DFT results

Q: What does rev-vdW-DF2 give for the band of the umbrella of CH3 bonded to N (mixed with the antisymmetric deformation of CH3 bonded to N; one mode per cell) at the reacting site after the step SiMe3(NMe2) → SiMe3* + NMe2* on clean β-Si$_3$N$_4$(0001) slab (cell area 1.5 nm²) (remark: not checked against measurements; the product may have lower forms)?
A: The integrated IR absorption intensity per cell, polarised along the surface normal is 2.5 km/mol.

Q: What does PBEsol on HSE06 geometries give for C on Al's site next to Zn on Al's site in α-Al2O3 (R-3c) (charge +1, spin 1/2, about C1 symmetry)?
A: The net unpaired spin on all aluminum atoms combined is 0.00 electrons, the net unpaired spin on all carbon atoms combined is 0.00 electrons, the net unpaired spin on all oxygen atoms combined is 0.94 electrons and the net unpaired spin on all zinc atoms combined is 0.06 electrons.

Task: estimate the LAK on r²SCAN geometries result for an O atom (bonded to 5 In; 2.35 Å from the defect) at an O vacancy holding one H (charge +1; as H on metal; the missing O was bonded to 3 In; nearest metals In at 2.1 Å, In at 2.2 Å, In at 2.3 Å, In at 3.1 Å and In at 3.2 Å) in amorphous In2O3 (remark: such values missed their lab check; a learned potential made the glass).
Answer: oxygen-17 quadrupolar coupling C_Q -3.12 MHz

Q: What does r²SCAN molecular dynamics give for a recoiling Si atom in SiO2 (α-quartz structure, bonded to 4 O, 180-atom cell at 0 K, kicked along [-0.41 0.18 0.24 -1], 51° from pointing at a bonded neighbour, on a line that passes 1.2 Å from the O atom 1.1 Å ahead, one trajectory after a recoil of 39.1 eV)?
A: The number of oxygen vacancies remaining is 0.00, the number of silicon vacancies remaining is 1, the residual misplaced atom count (interstitial, shifted or anti-site) is 9, the like-atom replacement count is 0.00 and the final distance of the primary recoil atom from its original lattice site is 6.4 Å.

Q: What does transition-state theory on RPBE//r²SCAN+rVV10 give for the reaction Cl* + H* → HCl(g) (recombinative desorption) at the two atoms of one dimer (Si-Cl and Si-H) on otherwise clean 2×1 Si$_{0.5}$Ge$_{0.5}$(001) (2.46 nm² surface cell) (remark: r2SCAN+rVV10 missed its lab check on barriers; a lower path may exist; one random arrangement of the alloy; the saddle may be that of another motion)?
A: The log₁₀ of the first-order rate constant for barrier crossing at 400 °C, in s⁻¹ is -3.8, the log₁₀ of the first-order rate constant for barrier crossing at 600 °C, in s⁻¹ is 0.5, the log₁₀ of the first-order rate constant for barrier crossing at 800 °C, in s⁻¹ is 3.3 and the log₁₀ of the first-order rate constant for barrier crossing at 1000 °C, in s⁻¹ is 5.1.

Q: What does PBE0-D3(BJ)/SMD//B3LYP-D4 give for Si-Br bond cleavage in Si(SiH$_3$)$_3$-Br (cluster model of halogen-etched Si) by aqueous OH⁻ (explicit solvation by 2 extra waters, 1 molar etchant, direct channel, not via an adduct) (remark: this method missed its lab check; rough, as its top isn't a saddle)?
A: The overall free-energy barrier ΔG‡ (25 °C, largest climb from the reactants or any earlier minimum) is 40.2 kJ/mol and the common logarithm of the transition-state theory (TST) rate per bond per second in 1 molar etchant at 25 °C is 5.8.

Task: estimate the r²SCAN result for SnGeSeTe in SnS-type monolayer form, Ge and Se up, Sn and Te down (polar distortion turned 90° onto the zigzag axis, polar-phase cell) (remark: not checked against measurements; the gap closes away from the polar form, so it's sensitive to the k-mesh).
Answer: energy relative to the polar phase 479.22 meV per 4-atom cell

Task: estimate the LDA + Kubo-Greenwood on PBEsol geometries result for random substitution of copper by fluorine in copper (Cu) (No. 225) (2.9 defects per 100 lattice sites, static lattice, directionally averaged) (remark: many defects may have changed form on relaxing).
Answer: residual resistivity ρ$_0$ 11.4 μΩ cm and residual resistivity per unit defect concentration 4.0 μΩ cm per % of sites